Calculated properties

With r²SCAN, we obtain for AgRu₈ (#139) (on the lattice of Ni8Ag) a calculated band-gap energy of 0.00 eV.
Calculations on PdCaAs (#187) with LAK yield a calculated band-gap energy of 0.00 eV.
With MACE-MPA-0 (machine-learned potential), we obtain for GaPt₉Sc₂ (#123) (remark: without LO-TO splitting) a highest-frequency Γ mode without LO–TO splitting of 243 1/cm.
Calculations on Cu₃WTi₄ (#123) with DFT-LDA yield a magnetic moment of 0.20 μB/atom.
With HSEsol, we obtain for AgRh₇ (#225) (+2.4% biaxial strain in the (001) plane) a density of electronic states g(E) within roughly 0.2 eV on either side of the Fermi level of 0.873 states/eV per atom, an E_strain of 16.23 meV per atom and a mean in-plane stress σ_∥ (positive = tensile) of 7.871 GPa.
With optPBE-vdW, we obtain for rhombohedral Sb₂Te₃ (#166) (+1.2% shear strain between [11-20] and [1-100]) (remark: doubtful: the gap is so narrow that the bands may be crossed or inverted) a calculated minimum direct band gap of 0.116 eV.
Calculations on Zr2GeC MAX phase (P63/mmc) with WC yield a calculated band-gap energy of 0.00 eV.
With r²SCAN, we obtain for PdS2 (Pnnm) (+2.4% biaxial strain in the (100) plane) a lattice parameter along the a axis of 4.690 Å, a cell parameter along the b axis of 5.900 Å, a lattice parameter c of 3.931 Å, a crystal density of 5.208 g/cm^3, a ⟨d_NN⟩ of 2.178 Å and a minimum first-shell coordination distance d_min of S of 2.023 Å. As measured, unstrained PdS2 (orthorhombic, Pbca) has a density of 4.71 g/cm³.
With vdW-DF-cx, we obtain for ScSbSeTe₂ (#160) (remark: doubtful: it includes the strain energy of another functional's geometry) an enthalpy of formation of -0.83 eV per atom.
With GGA-PBEsol, we obtain for ordered Mg₀.₁₂₅Cd₀.₅Zn₀.₃₇₅S (#156) a calculated band-gap energy of 1.24 eV.
With GAM, we obtain for ordered Mg₀.₂Zn₀.₈S₀.₂Se₀.₈ (#119) (on the lattice of CdZn4SSe4) a calculated band-gap energy of 1.46 eV.
Calculations on Mn₃MgSeSTe₂ (#8) with r²SCAN yield a magnetic moment of 1.88 μB/atom.
Calculations on Pt₄Zr₂HfGe₄ (#71) (on the lattice of HfZr2Ni4Ge4) with r²SCAN yield a calculated band-gap energy of 0.00 eV.
With TM, we obtain for FeBe₅ (#216) (+1.5% uniaxial strain along [001]) a density of electronic states g(E) within roughly 0.2 eV on either side of the Fermi level of 0.499 states/eV per atom, a spin polarization around the Fermi energy of -68.16 %, a largest local spin magnetic moment μ_spin of 1.519 Bohr magnetons, an E_strain of 1.259 meV per atom and a σ (uniaxial, tension positive) of 3.684 GPa.
With PET-MAD-S 1.6 (machine-learned potential), we obtain for ordered Zr₀.₅Ti₀.₅N (#5) an atomic volume of 10.9 Å³ per atom.
Calculations on AlB2-type CrB₂ with DFT-LDA yield a magnetic moment of 0.00 μB/atom.
Calculations on NiZr₂AsP (#194) with LAK yield a density of electronic states g(E) within roughly 0.2 eV on either side of the Fermi level of 0.183 states/eV per atom.
With MACE-MPA-0 (machine-learned potential), we obtain for HgPbTe₂ (#5) a max. Γ phonon freq. (computed cell) of 131.7 1/cm and an energy relative to the ordered C2/m structure of -1.303 meV per atom.
With GGA-PBEsol, we obtain for Mo₅TaTi₂ (#139) a density of electronic states g(E) within roughly 0.4 eV on either side of the Fermi level of 1.018 states/eV per atom.
Calculations on Au₅Nb (#65) (+1% biaxial strain in the (001) plane) with r²SCAN yield a density of electronic states g(E) within roughly 0.2 eV on either side of the Fermi level of 0.778 states/eV per atom, an E_strain of 0.803 meV per atom and a mean in-plane stress σ_∥ (positive = tensile) of 0.767 GPa.
Calculations on CdTiO3 (Pnma) with MACE-MPA-0 (machine-learned potential) yield an enthalpy of formation of -2.38 eV per atom. Experimentally, CdTiO3 (phase not stated) has a formation enthalpy of -1231.8 kJ/mol (298 K).
With GGA-PBEsol, we obtain for ordered TiSbTe₀.₅Se₀.₅ (#44) a density of electronic states g(E) within roughly 0.2 eV on either side of the Fermi level of 0.195 states/eV per atom.
Calculations on HgK₂SiTe₄ (#121) (+1.5% uniaxial strain along [001], other dimensions held) with r²SCAN yield an average electron effective mass of 0.36 m_e.
Calculations on IrBaGeO₆ (#149) with GGA-PBEsol (remark: doubtful) yield an enthalpy of formation of -1.63 eV per atom.